- LuLaTe6, sheet, -1.5% biaxial strain in its plane: DFT (PBEsol) mean density of states in a window of roughly ±0.2 eV centred on EF 0.225 states/eV per atom
- ordered Pd2Ge0.5Si0.5 [P-6m2], P = 4.5 GPa: revPBE mean density of states in a window of roughly ±0.2 eV centred on EF 0.490 states/eV per atom
- hcp Cd [P63/mmc], uniaxial [11-20] strain of +2.25%: DFT (PBE) mean density of states in a window of roughly ±0.2 eV centred on EF 0.322 states/eV per atom, ⟨vF⟩ 11.39 10⁵ m/s, strain energy 1.229 meV per atom, uniaxial tensile stress (negative in compression) 0.759 GPa
- PtNi3Zn4 [R3], constrained to the PtNi3Al4 lattice: DFT (PBE) mean density of states in a window of roughly ±0.2 eV centred on EF 0.523 states/eV per atom
- Heusler LiAg2Sn [Fm-3m]: rVV10 mean density of states in a window of roughly ±0.2 eV centred on EF 0.243 states/eV per atom, ⟨vF⟩ 11.38 10⁵ m/s
- LiRhGa2 [Fm-3m]: DFT (PBE) mean density of states in a window of roughly ±0.2 eV centred on EF 0.412 states/eV per atom, ⟨vF⟩ 7.815 10⁵ m/s, ħω_p (directional average) 7.213 eV, orientation-averaged ρλ product 8.055 10⁻¹⁶ Ω m²
- ordered Hf0.5Zr0.25Ti0.25N [P2/m]: r2SCAN+rVV10 mean density of states in a window of roughly ±0.2 eV centred on EF 0.344 states/eV per atom
- orthorhombic FeB4: DFT (PBEsol) mean density of states in a window of roughly ±0.2 eV centred on EF 0.317 states/eV per atom